Simulation summary

* SnSi2C3 (I-4m2), +2.4% biaxial strain in the (001) plane, other dimensions held: GGA-PBEsol hole mass (harmonic mean over directions) 0.417 m_e, mean in-plane stress, positive in tension 9.642 GPa
* β-yttrium disilicate, +0.8% biaxial strain parallel to (100): GGA-PBE hole mass (harmonic mean over directions) 2.916 m_e, energy relative to the unstrained cell 0.890 meV/atom, mean in-plane stress, positive in tension 1.547 GPa
* TiSnSi2O8 (P3, no. 143), under an applied pressure of 4 GPa: LAK hole mass (harmonic mean over directions) 2.587 m_e
* ZrCl4 (zirconium tetrachloride) (P2/c, no. 13): PBE+D3(BJ) (remark: doubtful) hole mass (harmonic mean over directions) 1.855 m_e
* wolframite-type magnesium tungstate (P2/c, no. 13), +1.6% biaxial strain parallel to (100): r²SCAN (remark: doubtful) hole mass (harmonic mean over directions) 4.008 m_e
* TiO2-II (Pbcn), +1.5% biaxial strain in the (010) plane: GGA-PBE hole mass (harmonic mean over directions) 1.727 m_e, energy relative to the unstrained cell 4.911 meV/atom, mean in-plane stress, positive in tension 5.236 GPa; vs experiment: unstrained TiO2 (anatase, I41/amd): hole mass = 0.8 m_e (298 K)
* BaSr2Ti3O9 (P-3m1), +0.5% biaxial strain in the (0001) plane: mBJ hole mass (harmonic mean over directions) 1.361 m_e
* ordered W0.25Mo0.75Te2 (Imm2, no. 44), -1.2% biaxial strain parallel to (001): rev-vdW-DF2 hole mass (harmonic mean over directions) 1.491 m_e, energy relative to the unstrained cell 2.381 meV/atom, mean in-plane stress, positive in tension -1.218 GPa
* Li2SrSnS4 (I-42m, no. 121), [100] axis strained uniaxially by +1.2%: GGA-PBE hole mass (harmonic mean over directions) 0.873 m_e, energy relative to the unstrained cell 0.580 meV/atom, uniaxial stress, positive in tension 0.694 GPa
* Pb3WO5BrCl (Cmcm, no. 63), -1% biaxial strain parallel to (010): r²SCAN hole mass (harmonic mean over directions) 0.803 m_e, energy relative to the unstrained cell 1.199 meV/atom, mean in-plane stress, positive in tension -1.002 GPa
* TiSi2C3 (P3m1, no. 156), [0001] axis strained uniaxially by +3%: GGA-PBE hole mass (harmonic mean over directions) 0.744 m_e, energy relative to the unstrained cell 11.33 meV/atom, uniaxial stress, positive in tension 10.69 GPa
* ordered Sn0.2Si0.8C (R3m, no. 160), under +0.75% shear between [1-100] and [0001]: GFN1-xTB (tight binding) hole mass (harmonic mean over directions) 1.160 m_e, energy relative to the unstrained cell 0.190 meV/atom, shear stress 0.696 GPa
* ordered Ta0.5Nb0.5N (Imm2, no. 44): GGA-PBE hole mass (harmonic mean over directions) 0.164 m_e
* HO (P4_12_12, no. 92): rev-vdW-DF2 hole mass (harmonic mean over directions) 5.463 m_e, shear modulus (Hill average) 17.13 GPa, Young's modulus (Hill average) 41.30 GPa, elastic constant C11 67.83 GPa, elastic constant C12 11.44 GPa
* CSiO4 (F-43m, no. 216): GGA-PBE (remark: doubtful) hole mass (harmonic mean over directions) 1.456 m_e
* AlBN2 (Pmc2_1, no. 26), uniaxial [100] strain of +3%, laterally clamped: GGA-PBEsol (remark: doubtful) hole mass (harmonic mean over directions) 0.996 m_e
* melilite-type Ba2ZnGe2O7: GGA-PBEsol hole mass (harmonic mean over directions) 3.038 m_e
* Ba2ZrPbO6 (P4/mmm): revPBE (remark: doubtful) hole mass (harmonic mean over directions) 1.488 m_e
* Ba3ZrTi2O9 (P4/mmm, no. 123), -1.2% biaxial strain parallel to (001): WC (remark: doubtful) hole mass (harmonic mean over directions) 1.158 m_e
* Sc2InGaSe6 (R3, no. 146), -1% biaxial strain parallel to (0001): GGA-PBEsol (remark: doubtful: the gap is so narrow that the bands may be inverted) hole mass (harmonic mean over directions) 0.467 m_e
* Al3PAs2 (I-4m2, no. 119), constrained to the Ga3PAs2 lattice: GGA-PBE hole mass (harmonic mean over directions) 0.265 m_e, shear modulus (Hill average) 42.09 GPa, Young's modulus (Hill average) 105.3 GPa, elastic constant C11 134.9 GPa, elastic constant C12 26.29 GPa
* KBiSn2O6 (Amm2, no. 38): LDA hole mass (harmonic mean over directions) 1.633 m_e
* In2AlGaAs4 (P3m1, no. 156), under an applied pressure of 6 GPa: GGA-PBEsol hole mass (harmonic mean over directions) 0.111 m_e
* 2H-WSSe, +1% biaxial strain parallel to (0001): GFN1-xTB (tight binding) hole mass (harmonic mean over directions) 0.655 m_e, energy relative to the unstrained cell 2.429 meV/atom, mean in-plane stress, positive in tension 2.127 GPa
* Zn2As2O7 (C2/m), -1.2% biaxial strain in the (010) plane: GGA-PBE hole mass (harmonic mean over directions) 1.711 m_e, energy relative to the unstrained cell 1.726 meV/atom, mean in-plane stress, positive in tension -1.675 GPa
* Al2SeS, sheet, +2% biaxial strain in its plane: r²SCAN hole mass (harmonic mean over directions) 2.533 m_e, energy relative to the unstrained cell 7.548 meV/atom, mean in-plane stress, positive in tension 2.042 N/m
* InGaAlP3 (Cm, no. 8), [010] axis strained uniaxially by -4.5%: r²SCAN hole mass (harmonic mean over directions) 0.288 m_e, energy relative to the unstrained cell 18.74 meV/atom, uniaxial stress, positive in tension -6.103 GPa
* CHf2O6 (C2, no. 5): mBJ hole mass (harmonic mean over directions) 2.916 m_e
* SnGe2O6 (C222): GGA-PBEsol (remark: doubtful) hole mass (harmonic mean over directions) 3.613 m_e
* ordered W0.75Mo0.25Se2 (Pmm2, no. 25), +3% (010) biaxial strain, out-of-plane dimension fixed: rev-vdW-DF2 hole mass (harmonic mean over directions) 0.830 m_e, energy relative to the unstrained cell 24.04 meV/atom, mean in-plane stress, positive in tension 5.992 GPa
* NaLaHf2O6 (P4/mmm): PBEsol+U (remark: doubtful) hole mass (harmonic mean over directions) 1.628 m_e
* La3YO6 (P3m1, no. 156), [1-100] axis strained uniaxially by -3%: GGA-PBE (remark: doubtful) hole mass (harmonic mean over directions) 1.990 m_e